Simulation summary

Calculations on the formation of MoH(CH3)Br4 from MoBr4 and CH4 by gas-phase oxidative addition with CCSD(T)//ωB97X-D3(BJ) (remark: the same calculation in ωB97M-V missed its lab check on activation energies; its basis overbinds saddles with such heavy atoms, so the barrier is probably too low) yield an activation enthalpy at 298 K (from separated reactants, singlet path) of 188.4 kJ/mol. With r²SCAN, we obtain for PtAl2 (Fm-3m) (fluorite-type structure, under a constant hydrostatic pressure of 4 GPa, in shear on (001) along [110], other stresses relaxed, stress and strain counted from the hydrostatic state) (remark: not checked against measurements; in r2SCAN an instability sets in before the peak; the crystal gives way abruptly) an ideal shear strength (first peak of the true stress) of 12.3 GPa and an engineering shear strain at the peak stress of 35 %. Calculations on Cl adatom on the mixed Ru/Si-terminated (110) surface of CsCl-type RuSi with 12.3 F per nm² preadsorbed (slab cell with a surface area of 0.97 nm²) with optB88-vdW//rev-vdW-DF2 (remark: the same calculation in rev-vdW-DF2 missed its lab check on clean surfaces; the surface itself rearranges; the layer rearranges into a lower form than its reference; the layer has a lower arrangement that the search missed; may include a further rebuilding of the surface) yield an adsorption energy (negative if bound) of -2.81 eV. With rev-vdW-DF2, we obtain for RhCl(CO)2* + H* → Rh(CO)2* + HCl* on Al/Rh-terminated RhAl(110) with 11.9 H/nm² precoverage (slab cell with a surface area of 1.01 nm²) (remark: this method missed its lab check on clean surfaces' barriers; the clean surface's value is doubtful) an energy of the transition state less that on the clean surface, both relative to the gas of 0.28 eV. With optB88-vdW//rev-vdW-DF2, we obtain for the reaction Al(hfac)(CH3)* → Al(hfac)* + CH3* on Al/Cu-terminated η2-CuAl(001) (axes b < c < a) (hfac: hexafluoroacetylacetonate) (remark: this method puts whole depositions too far uphill) a reaction energy (each species adsorbed separately) of 0.64 eV. With PBEsol on rescaled r2SCAN geometries, we obtain for F trapped at a vacancy of N in Ti2AlN (P63/mmc) (remark: not checked against measurements) a log10 of the vacancies per host atom needed to trap half of the F (100 °C) of -14.2, a log10 of the vacancies per host atom needed to trap half of the F (400 °C) of -8.0 and a log10 of the vacancies per host atom needed to trap half of the F (800 °C) of -5.1. With rev-vdW-DF2, we obtain for the reaction Rh(MeCp)(chd)* → Rh(MeCp)* + chd* on Rh(211) precovered with 7.9 NH per nm² (1.78 nm² cell, chd: 1,3-cyclohexadiene) (remark: this method missed its lab check on clean surfaces' barriers; DFT didn't follow the whole path; it binds differently on the clean surface; the clean surface's value is doubtful) an energy of the transition state less that on the clean surface, both relative to the gas of 3.78 eV. With DD-PBE0 on HSE06 geometries, we obtain for the Si_Hf-Nb_Hf associate in monoclinic HfO2 (P2_1/c, #14) (charge 0, spin 1/2, about C1 symmetry, nucleus: O with 2 Hf at 2.04 to 2.10 Å and 1 Nb at 2.07 Å, 2.07 Å from the atom with the most spin) an isotropic ¹⁷O hyperfine coupling a of 3.31 MHz, an axial ¹⁷O hyperfine coupling b (A∥ = a + 2b) of -3.43 MHz, a quadrupole coupling eQVzz/h of ¹⁷O of -1.48 MHz and a net spin on the atom (in its Voronoi cell) of 0.034 electrons. With r2SCAN molecular dynamics, we obtain for one impact of a neutral 25 eV Ar atom on bare amorphous Al2O3 (incident along the normal, aimed at a point 0.1 Å from the middle of the widest gap between the top atoms, on a line that passes 0.60 Å from O 1.6 Å below the top and 1.78 Å from Al 1.7 Å below the top, slab at 0 K) (remark: the total energy wasn't well conserved; one trajectory, not a mean; a learned potential made the glass) a greatest recoil energy of any of the slab's Al atoms of 1.75 eV and a greatest recoil energy of any of the slab's O atoms of 8.40 eV. Calculations on Si on Al's site next to Ti on Al's site in wurtzite AlN (P63mc) (charge 0, spin 1, about C1 symmetry, nucleus: Ti with 4 N at 2.06 to 2.18 Å, part of the defect and with the most spin) with DD-PBE0 on HSE06 geometries (remark: transition-metal guests' couplings missed their lab check; the orbital term is left out, and may be large) yield an axial ⁴⁷Ti hyperfine coupling b (A∥ = a + 2b) of -3.45 MHz. Calculations on one F atom captured by the Zr monovacancy in ZrSi2 (Cmcm, #63) (1-fold Si-coordinated F, matrix Si moved away from the lattice positions) with r²SCAN yield a Bader charge of F of -0.95 e and a Bader volume of F of 10.0 Å³. With HSE06 ΔSCF on r2SCAN+rVV10 geometries, we obtain for an O atom (bonded to H and C, and to Zr of the surface; donating an H bond to O) of intact adsorbed CF3COOH on hydroxylated monoclinic ZrO2(-111), with 4.5 bridging OH per nm² (coverage 0.75 per nm²) (remark: not checked against measurements; at best metastable, as a reacted form is lower; a bond of the surface opens) a core-level O 1s binding-energy shift (relative to O bonded to H and C in gaseous CF3COOH) of -4.04 eV. With rev-vdW-DF2, we obtain for an ordered monolayer of the sulfonic acid C8H18O3S (R-SO3H → RSO3* + ½ H2, R = octyl) on bare TiN(100) (3.2 molecules per nm², 2 per cell) (remark: this kind of calculation missed its lab check) a monolayer thickness (from the uncoated surface's top atom to the molecules', not counting H) of 8.6 Å. With r2SCAN with semicore states, we obtain for an In atom (bonded to 6 O at 2.11 to 2.44 Å) in In-Zn-O in the amorphous phase (In:Zn at. ratio 1:5) (pristine, quenched model 6) (remark: such values missed their lab check, which had only other elements; a learned potential made the glass) a quadrupole coupling C_Q of ¹¹⁵In of 356 MHz. With CCSD(T)//ωB97X-D3(BJ), we obtain for the Ta(CH2)(CH3)2Cl2 + CHF3 abstraction channel of the gas-phase Ta(CH3)3Cl2 + CF3 reaction (remark: the same calculation in ωB97M-V missed its lab check on transition metals' reaction enthalpies) a reaction enthalpy at 298 K of -39.3 kJ/mol. With RPBE-D3//r2SCAN+rVV10, we obtain for Zr(NEtMe)4 adsorbed on hydroxylated rutile SnO2(110), with 4.7 terminal OH and 4.7 bridging OH per nm² (coverage 0.58 per nm², reacted: ZrC12H33N4 (with H from the surface, on O)) (remark: not checked against measurements; depends on the slab's thickness; other products may be lower) a reactive adsorption energy from the gas (negative if exothermic) of -2.05 eV. With optB86b-vdW on r2SCAN geometries, we obtain for vacancy-assisted La migration in RuAl (Pm-3m, #221) (initial configuration La on Ru site plus V(Ru), ground-state pair has La shifted to the Al site) (remark: the same calculation in r2SCAN missed its lab check; an upper bound) an activation energy of diffusion at a fixed vacancy concentration of 1.86 eV. With r2SCAN with semicore states, we obtain for an O atom (bonded to 2 In and 1 Ga at 1.95 to 2.13 Å) in amorphous In-Ga oxide (In:Ga = 2:1) (defect-free, quenched sample 7) (remark: such values missed their lab check; a learned potential made the glass) a quadrupole coupling C_Q of ¹⁷O of 4.64 MHz. With ωB97M-V//r2SCAN+rVV10, we obtain for W(CO)6 adsorbed on Si(100)-(2×1), with one F on each dimer atom (coverage 0.85 per nm², intact) (remark: not checked against measurements) an adsorption energy (negative if bound) of -0.71 eV. Calculations on a single bromine atom on a pristine suspended single-layer 1H-MoS2 membrane (in the landing configuration) with RPBE-D3(0) on r2SCAN+rVV10 geometries yield a net spin moment of 1 μB. With r2SCAN ΔSCF on r2SCAN+rVV10 geometries, we obtain for a surface Si atom (bonded to 4 Ni and Si, and to N of the adsorbate; 0.1 Å above the adsorbate-free surface's top heavy atom; one of 2 alike) beside intact adsorbed Hf(NEtMe)4 on bare (010) surface of NiSi (space group Pnma, b < a and b < c) (0.44 nm⁻² coverage) (remark: its lab check passed, but had no case like this; the thin slab distorts; the surface is metastable, as it has a lower form) a core-level Si 2p3/2 binding energy (from the Fermi level, calibrated to one measured line) of 99.75 eV, a core-level Si 2p3/2 binding-energy shift (relative to the substrate's own line) of 0.18 eV, an initial-state part of the Si 2p3/2 shift (relative to the substrate's own line) of 0.07 eV and a final-state (screening) part of the Si 2p3/2 shift (relative to the substrate's own line) of 0.11 eV. With r2SCAN+rVV10, we obtain for one H2O molecule in non-crystalline Si2N2O (at one cell's bottleneck, in a ring of 6 Si, 4 N and 2 O atoms, centred 1.89 Å from the nearest atom of the undisturbed glass, closest contact H to O 1.29 Å, at the transition state) (remark: a learned potential made the glass; for the intact gas, which may also react with the glass) a harmonic wavenumber of the guest with the glass held still (7th highest mode) of 620 cm-1 and a harmonic wavenumber of the guest with the glass held still (8th highest mode) of 490 cm-1. With binary-encounter-Bethe (BEB) theory on G0W0 levels//ωB97X-D3(BJ), we obtain for gaseous SbHCl (name: chlorohydridoantimony) (remark: not checked against measurements) a total electron-impact ionization cross section at 10 eV of 0.212 Å², a total electron-impact ionization cross section at 12 eV of 0.739 Å², a total electron-impact ionization cross section at 15 eV of 2.31 Å², a total electron-impact ionization cross section at 20 eV of 4.59 Å², a total electron-impact ionization cross section at 30 eV of 7.30 Å² and a total electron-impact ionization cross section at 50 eV of 8.88 Å². With RPBE//r2SCAN+rVV10, we obtain for the reaction W(CO)3* → W(CO)3(g) at the added W atom (originally bonded to 4 W) on W(110) with a single adatom (1.77 nm² slab cell) (remark: not checked against measurements; a state may be metastable) a desorption energy of the etch product of 5.01 eV.